First-principles data

r2SCAN+rVV10 gives Rh<sub>2</sub>IrPt<sub>4</sub>Cu<sub>2</sub> (space group I4mm) a spectral bandwidth of optical hyperbolicity of 0.00 eV, a C* value in CIELAB colour space of 4, a lightness L* of 89, an a* of 0.00, a CIELAB yellow-blue coordinate b* of 4 and a lowest principal plasma energy of 4.63 eV. r²SCAN predicts that YMgCu<sub>4</sub> (space group F-43m) has a spectral bandwidth of optical hyperbolicity of 0.00 eV, a C* value in CIELAB colour space of 11, a lightness L* of 82, an a* of 5, a CIELAB yellow-blue coordinate b* of 10 and a lowest principal plasma energy of 4.64 eV. r2SCAN+rVV10 gives PbSnTe4 (space group P-3m1) a spectral bandwidth of optical hyperbolicity of 0.00 eV, a C* value in CIELAB colour space of 5, a lightness L* of 83, an a* of -2, a CIELAB yellow-blue coordinate b* of -4 and a lowest principal plasma energy of 2.44 eV. r2SCAN+rVV10 gives AgSnSb<sub>3</sub>Te<sub>3</sub> (space group R3m) a spectral bandwidth of optical hyperbolicity of 0.00 eV, a C* value in CIELAB colour space of 1, a lightness L* of 92, an a* of 0.00, a CIELAB yellow-blue coordinate b* of -1 and a lowest principal plasma energy of 1.63 eV.